Calculated properties

Q: What does transition-state theory on rev-vdW-DF2//r2SCAN+rVV10 (no better than guessing on published processes) give for the initial uptake of bis(ethylcyclopentadienyl)ruthenium after the inhibitor hexanethiol (100 Pa; a layer with a one-molecule gap in each cell wherever it stays) on clean Cu(111) vs. methylated amorphous SiO$_2$ as a proxy for SiOCH, with Si-CH$_3$ and OH densities of 2.8 and 1.4 nm⁻² (at 10 Pa precursor) (remark: this method missed its lab check on sticking probabilities; first steps on ideal surfaces, not a film's selectivity; one patch of a glass that a learned potential made; the slab may have a lower form; this approach missed its lab check on selectivity; uptake on Cu(111) is rough; uptake on SiOCH may be too high)?
A: The log10 of the uptake rate on Cu(111) over that on SiOCH (250 °C) is -11.4.